DFT results

Co2CuAl4(101) slab [I4/mmm], 11.0-Å-thick slab by r²SCAN+rVV10 => net spin moment 0.35 μ_B/atom
NaLiMnBr4 [I-4] by vdW-DF-C09 => net spin moment 0.71 μ_B/atom
MnFe5Co2(010) slab [Cmm2], 7.9-Å-thick slab by GGA-PBEsol (remark: doubtful) => net spin moment 1.88 μ_B/atom
α-Sr2VO4(001) slab, 18.9-Å-thick slab by rev-vdW-DF2 (remark: doubtful: differences from other cells or methods may come from unequal k-meshes, smearings or other settings) => net spin moment 0.11 μ_B/atom